With GGA-PBEsol, we obtain for a (001) slab of barium hexafluorostannate (BaSnF6) in Fm-3m, No. 225 (d_slab = 9.1 Å) an ionization potential of 8.99 eV.